The reaction [C6H5N]H* + Hf(NMe2)4 → [C6H5N]Hf(NMe2)3* + HNMe2 (Hf(NMe2)4 = tetrakis(dimethylamido)hafnium) at a full inhibitor layer of aniline (bound by aniline + OH* → C6H6N* + H2O; 2.3 per nm²), less one molecule per cell, on hydroxylated monoclinic ZrO2(-111), with 4.5 bridging OH per nm² (1.33 nm² cell) was studied in rev-vdW-DF2//r2SCAN+rVV10 (remark: not checked against measurements; the top may be a constrained point on the way into the layer), where its transition-state energy referenced to the reactants at infinite separation equals -0.66 eV.
Within DFT (PBEsol), SrCdGe [Pnma, no. 62] (crystal structure from r2SCAN, cell edges b, a, c in order of increasing length) is found to have a ρ₀λ product along a (constant mean free path approximation) of 120 ×10⁻¹⁶ Ω m², a resistivity–mean free path product for transport along b, constant-λ approximation of 75.7 ×10⁻¹⁶ Ω m², a ρ₀λ product along c (constant mean free path approximation) of 62.4 ×10⁻¹⁶ Ω m² and a resistivity times electron mean free path (same λ for all states, from the directional mean of the conductivity) of 79.9 ×10⁻¹⁶ Ω m².
Within ωB97M-V/SMD//B3LYP-D4, the aqueous cleavage of the B-O bond of B(OH)F-OSi(OH)3 (a cluster model of borosilicate glass) by HF (3 further explicit waters, etchant at 1 mol/L, associative path) (remark: this method missed its lab check; the change with temperature is unreliable) is found to have a Gibbs energy of activation at 80 °C taken as the largest increase from the reactants or any preceding minimum on or off the reaction path of 45.2 kJ/mol and a decadic logarithm of the Eyring–Polanyi rate per bond in s⁻¹ at 80 °C with etchant at 1 mol dm⁻³ of 6.2.
the gas-phase electron-impact dissociative ionization e + SeI<sub>3</sub> → SeI<sub>2</sub>⁺ + I + 2e was studied in B2GP-PLYP-D3(BJ)//ωB97X-D3(BJ) (remark: not checked against measurements), where its thermochemical onset at 0 K equals 8.81 eV.
Within transition-state theory on r2SCAN+rVV10, the reaction SiMe3(NEt2) → C7H18NSi* + H* (by C-H scission, on the surface's metal atoms; SiMe3(NEt2) = (diethylamino)trimethylsilane) on clean (100) surface of TiN (surface cell area 1.16 nm², p = 10 Pa) (remark: this method missed its lab check on sticking probabilities; assumes that the H is carried off; with estimated vibrations) is found to have a base-10 logarithm of the per-site net rate in s⁻¹ at 150 °C, assuming no competing reactions of -9.8, a base-10 logarithm of the per-site net rate in s⁻¹ at 250 °C, assuming no competing reactions of -8.2, a base-10 logarithm of the per-site net rate in s⁻¹ at 350 °C, assuming no competing reactions of -7.1 and a base-10 logarithm of the per-site net rate in s⁻¹ at 450 °C, assuming no competing reactions of -6.3.
a lone Cd atom on a free-standing graphene membrane with a 21.8° tilt grain boundary consisting of pentagons and heptagons was studied in rev-vdW-DF2 on r2SCAN+rVV10 geometries (remark: not checked against measurements), where its through-plane migration barrier across the sheet from the landing site equals 9.60 eV.
V_Ru on hcp Ru(11-21) (bulk-truncated surface, enlarged supercell with 140 sites) was studied in RPBE (remark: not checked against measurements; this ideal face wouldn't be stable in equilibrium), where its E<sub>form</sub> vs. bulk equals 0.12 eV.
A freestanding 0.52-nm-thick (100)-oriented thin film of NbAs [I4<sub>1</sub>md, no. 109] (3-layer slab at 300 K, current in the [010] direction) was studied in PBEsol on rescaled r2SCAN geometries (remark: not checked against measurements), where its ballistic conductance per unit width at E − E<sub>F</sub> = -0.2 eV equals 3.90 G₀/nm, its ballistic conductance per unit width at E − E<sub>F</sub> = -0.1 eV equals 3.58 G₀/nm, its ballistic conductance per unit width at E − E<sub>F</sub> = +0.1 eV equals 2.77 G₀/nm and its ballistic conductance per unit width at E − E<sub>F</sub> = +0.2 eV equals 3.00 G₀/nm.